{"compound": "Co3 V1", "space_group": "Pm-3m, cubic", "system": "Zn_V defect, 1 out of 8", "method": "optPBE-vdW", "DOS near EF (about ±0.4 eV) [states/eV per atom]": 1.165}
{"compound": "Mg1 Pd1 Zr1", "space_group": "P31m, trigonal", "system": "neutral Mg_Pd defect (6-fold site), 27 atoms per supercell", "method": "DFT-r2SCAN", "remark": "doubtful: the average over energy may be far from the value at the Fermi level itself, and can even change the other way", "DOS near EF (about ±0.4 eV) [states/eV per atom]": 0.793}
{"compound": "Pd3Ag7", "space_group": "P-1", "system": "Cd substituting for Ag (site 3 of 4), 1 in 21", "method": "DFT-HSE06", "DOS near EF (about ±0.4 eV) [states/eV per atom]": 0.226}
{"compound": "Cu1 Y1 Zn1", "space_group": "P31m, trigonal", "system": "Al_Zn defect, 1 out of 9", "method": "DFT-r2SCAN", "DOS near EF (about ±0.4 eV) [states/eV per atom]": 0.644}
{"compound": "Ag1 S6 Ti3", "space_group": "P-31c, trigonal", "method": "DFT-HSE06", "DOS near EF (about ±0.4 eV) [states/eV per atom]": 0.330}
{"compound": "Ti4NiAl7", "space_group": "Immm", "method": "HSEsol", "DOS near EF (about ±0.4 eV) [states/eV per atom]": 0.364}
{"compound": "Ag1 In1 Zr2", "space_group": "P4/mmm, tetragonal", "system": "Cu_Ag defect, 1 out of 8", "method": "r2SCAN+SOC", "DOS near EF (about ±0.4 eV) [states/eV per atom]": 0.762}
{"compound": "Ni2 Sn2 Zn3", "space_group": "P63/mmc, hexagonal", "method": "rMS-RPBEl", "DOS near EF (about ±0.4 eV) [states/eV per atom]": 0.274}
{"compound": "Cu1 Pd2 Pt3 Rh3 Ti3", "space_group": "P-1, triclinic", "method": "HISS+SOC", "DOS near EF (about ±0.4 eV) [states/eV per atom]": 0.354, "ΔH_mix relative to TiRhPtPd (Pmmm) and TiRhPtCu (Pmmm) [meV atom⁻¹]": -2.663}
{"compound": "Sc3P2Bi", "space_group": "P63/mmc", "system": "Hf substituting for Sc (3-fold site), 1 in 18", "method": "r2SCAN+D3(BJ)+SOC", "DOS near EF (about ±0.4 eV) [states/eV per atom]": 0.380}
{"compound": "Cu7 Ni5", "space_group": "Pmm2, orthorhombic", "method": "DFT-r2SCAN", "DOS near EF (about ±0.4 eV) [states/eV per atom]": 0.770, "spin polarization near the Fermi level [%]": -47.41, "maximum spin magnetic moment on a single atom [Bohr magnetons]": 0.655}
{"compound": "Ag12 Cd1 Mg10 Pb1", "space_group": "C2/m, monoclinic", "method": "SG4", "DOS near EF (about ±0.4 eV) [states/eV per atom]": 0.286}
{"compound": "TiNbGaC", "space_group": "P63mc", "method": "vdW-DF2", "DOS near EF (about ±0.4 eV) [states/eV per atom]": 0.357}
{"compound": "Ag3 Ca2 Mg1", "space_group": "P-3m1, trigonal", "method": "HSEsol", "DOS near EF (about ±0.4 eV) [states/eV per atom]": 0.427}
{"compound": "Ag1 In3 Ir1 Pd1 Y3", "space_group": "P3, trigonal", "system": "neutral V_In defect, 27 atoms per supercell", "method": "DFT-HSE06", "DOS near EF (about ±0.4 eV) [states/eV per atom]": 0.445}
{"compound": "BaNi2Ge", "space_group": "R-3m", "system": "Co substituting for Ni, 1 in 16", "method": "r2SCAN+rVV10", "DOS near EF (about ±0.4 eV) [states/eV per atom]": 0.668}
{"compound": "Ag1 Mn2 Pt1", "space_group": "F222, orthorhombic", "method": "SOGGA11", "DOS near EF (about ±0.4 eV) [states/eV per atom]": 0.615, "spin polarization near the Fermi level [%]": -37.80, "maximum spin magnetic moment on a single atom [Bohr magnetons]": 3.841}
{"compound": "Hf3 N8 Ta1 Zr3", "space_group": "R-3m, rhombohedral", "system": "neutral Ta_Hf defect, 30 atoms per supercell", "method": "DFT-r2SCAN", "DOS near EF (about ±0.4 eV) [states/eV per atom]": 0.296}
{"compound": "Ge3 La8 Se5", "space_group": "R-3m, rhombohedral", "system": "neutral V_Ge defect, 32 atoms per supercell", "method": "DFT (LDA)", "DOS near EF (about ±0.4 eV) [states/eV per atom]": 0.427}
{"compound": "Ca1 Ga3 Pt4 Sr2", "space_group": "C222, orthorhombic", "method": "BEEF-vdW", "DOS near EF (about ±0.4 eV) [states/eV per atom]": 0.482}
{"compound": "Ag1 Cu2 Pt1", "space_group": "P4/mmm, tetragonal", "system": "Pd_Ag defect, 1 out of 8", "method": "DFT-r2SCAN", "DOS near EF (about ±0.4 eV) [states/eV per atom]": 0.396}
{"compound": "Nb1 Sb1 Ta2", "space_group": "P42/mmc, tetragonal", "system": "Ti_Nb defect, 1 out of 8", "method": "DFT-r2SCAN", "DOS near EF (about ±0.4 eV) [states/eV per atom]": 0.621}
{"compound": "Nb1 O1 Sc3", "space_group": "R-3m, rhombohedral", "method": "DFT-HSE06", "DOS near EF (about ±0.4 eV) [states/eV per atom]": 0.802}
{"compound": "SnGe", "space_group": "Cm", "method": "SOGGA", "DOS near EF (about ±0.4 eV) [states/eV per atom]": 0.162}